Within HSE06//r²SCAN+rVV10, initially bare wurtzite ZnO(10-10) with 0.7 O/nm² each replaced by 2 Cl (surface area of 1.34 nm² per cell) is found to have a shift of the vacuum level from the unmodified surface (against the potential deep in the slab) of 0.33 eV. The Cl(i) defect in C (space group Fd-3m, cubic) was studied in r²SCAN with HSE06 band edges (remark: a lower state may be missing), where its zero phonon line (hole capture at charge -1) equals 3.14 eV, its relaxation energy (hole capture at charge -1) equals 0.21 eV, its mean phonon energy (hole capture at charge -1) equals 143 meV, its lower bound on the Huang Rhys factor (hole capture at charge -1) equals 1.4, its classical barrier to nonradiative capture (hole capture at charge -1) equals 10.48 eV and its emission width at 300 K (hole capture at charge -1) equals 0.41 eV. The reaction RuO4 → RuO3* + O* on disordered RuO2 adlayer on Ru(0001) with surface OH coverage of 3.8 per nm² (model of native RuOx on Ru) (A = 1.57 nm² per cell) was studied in RPBE//r²SCAN+rVV10 (remark: r2SCAN+rVV10 missed its lab check on barriers; a structure isn't fully relaxed; includes a rearrangement of the surface; its electronic state is in doubt; one patch of a glass that a learned potential made), where its activation barrier (from the adsorbed state) equals 0.38 eV. The band of the bend of SiH bonded to Ge (mixed with the bend of SiH bonded to three Si; one mode per cell) at the reacting site after the step SiH3* → SiH* + H2(g) (at two bonded surface atoms (Ge-SiH3 and Ge-H)) on Si(110) covered with hydrogen except at the reacting site (in-plane cell area of 1.3 nm²) was studied in PBEsol (remark: the product may have lower forms), where its harmonic wavenumber equals 573 cm-1.